Computed values

GW (G0W0 from r2SCAN) run on C2Cl6Se in P21/m, at 3 GPa finished: calculated E_gap = 3.1 eV